First-principles data

am-InGaZnO4, O atom (bonded to 1 In, 1 Ga and 1 Zn; 2.63 Å from the defect) at interstitial H (charge -1; as a hydroxyl; nearest metals In at 2.6 Å, Zn at 2.6 Å, Ga at 2.7 Å, In at 2.7 Å and In at 2.7 Å) by LAK on r²SCAN geometries (remark: such values missed their lab check; a learned potential made the glass; metals trap two of the electrons, and in HSE06 such forms are almost never as stable as charge +1; the sign means little, as η is near 1) -> quadrupole coupling C_Q of ¹⁷O -3.19 MHz